Task: estimate the transition-state theory on r²SCAN+rVV10 with PBEsol's prefactor result for a Pb adatom on Rh(110) (remark: this method missed its lab check on barriers; the slab's magnetism may be an artefact; the prefactor is assumed, and may be tenfold off).
Answer: per-path rate constant for adatom exchange with a surface atom at 25 °C 0.00029 s⁻¹, per-path rate constant for adatom exchange with a surface atom at 100 °C 0.39 s⁻¹, per-path rate constant for adatom exchange with a surface atom at 250 °C 1500 s⁻¹ and per-path rate constant for adatom exchange with a surface atom at 400 °C 140000 s⁻¹

Task: estimate the transition-state theory on RPBE with r²SCAN+rVV10's prefactor result for Co/Cu(110) (single adatom, 3% biaxial tensile strain) (remark: not checked against measurements; the adatom is metastable, as it's lower once it enters or rearranges the surface; the prefactor is assumed, and may be tenfold off).
Answer: per-path rate constant for adatom exchange with a surface atom at 25 °C 1.5e+07 s⁻¹, per-path rate constant for adatom exchange with a surface atom at 100 °C 1.7e+08 s⁻¹, per-path rate constant for adatom exchange with a surface atom at 250 °C 2.6e+09 s⁻¹ and per-path rate constant for adatom exchange with a surface atom at 400 °C 1.2e+10 s⁻¹

Task: estimate the transition-state theory on PBEsol with r²SCAN+rVV10's prefactor result for a V adatom on Ir(100) (remark: the same calculation in r2SCAN+rVV10 missed its lab check on barriers; the prefactor is assumed, and may be tenfold off).
Answer: per-path rate constant for adatom exchange with a surface atom at 25 °C 7.2e-11 s⁻¹, per-path rate constant for adatom exchange with a surface atom at 100 °C 2.9e-06 s⁻¹, per-path rate constant for adatom exchange with a surface atom at 250 °C 0.50 s⁻¹ and per-path rate constant for adatom exchange with a surface atom at 400 °C 410 s⁻¹

Task: estimate the transition-state theory on RPBE result for a single Co adatom on Al(111) with Ru in a quarter of its top layer (remark: not checked against measurements; the adatom is metastable, as it's lower once it enters or rearranges the surface; functionals disagree on its spin; the added element's arrangement is assumed; the prefactor is assumed, and may be tenfold off).
Answer: per-path rate constant for adatom exchange with a surface atom at 25 °C 2.8e+10 s⁻¹, per-path rate constant for adatom exchange with a surface atom at 100 °C 1e+11 s⁻¹ and per-path rate constant for adatom exchange with a surface atom at 250 °C 5e+11 s⁻¹

Task: estimate the transition-state theory on r²SCAN+rVV10 result for Mn/Au(111) (single adatom, 3% biaxial tensile strain) (remark: not checked against measurements; the prefactor is assumed, and may be tenfold off).
Answer: per-path rate constant for adatom exchange with a surface atom at 25 °C 2e+07 s⁻¹, per-path rate constant for adatom exchange with a surface atom at 100 °C 2.2e+08 s⁻¹, per-path rate constant for adatom exchange with a surface atom at 250 °C 3.4e+09 s⁻¹ and per-path rate constant for adatom exchange with a surface atom at 400 °C 1.5e+10 s⁻¹

Task: estimate the transition-state theory on RPBE with PBEsol's prefactor result for a lone W adatom on the Cr-alloyed Ta(110) surface, with Cr in 25% of top-layer sites (remark: not checked against measurements; the added element's arrangement is assumed; the prefactor is assumed, and may be tenfold off).
Answer: per-path rate constant for adatom exchange with a surface atom at 25 °C 0.00032 s⁻¹, per-path rate constant for adatom exchange with a surface atom at 100 °C 0.49 s⁻¹, per-path rate constant for adatom exchange with a surface atom at 250 °C 2000 s⁻¹ and per-path rate constant for adatom exchange with a surface atom at 400 °C 210000 s⁻¹

Q: What does transition-state theory on RPBE with r²SCAN+rVV10's prefactor give for a Mn adatom on Zn(0001) (remark: the same calculation in r2SCAN+rVV10 missed its lab check on barriers; the search for paths was incomplete; a saddle lies slightly off the traced path; functionals disagree on its spin; the prefactor is assumed, and may be tenfold off)?
A: The per-path rate constant for adatom exchange with a surface atom at 25 °C is 11000 s⁻¹, the per-path rate constant for adatom exchange with a surface atom at 100 °C is 460000 s⁻¹, the per-path rate constant for adatom exchange with a surface atom at 250 °C is 3.5e+07 s⁻¹ and the per-path rate constant for adatom exchange with a surface atom at 400 °C is 3.8e+08 s⁻¹.

Task: estimate the transition-state theory on PBEsol with r²SCAN+rVV10's prefactor result for a single Mo adatom on Mo(110) with 25% of the surface-layer atoms replaced by Ir (remark: not checked against measurements; the added element's arrangement is assumed; the prefactor is assumed, and may be tenfold off).
Answer: per-path rate constant for adatom exchange with a surface atom at 25 °C 2.7e-16 s⁻¹, per-path rate constant for adatom exchange with a surface atom at 100 °C 1.2e-10 s⁻¹, per-path rate constant for adatom exchange with a surface atom at 250 °C 0.00032 s⁻¹ and per-path rate constant for adatom exchange with a surface atom at 400 °C 1.2 s⁻¹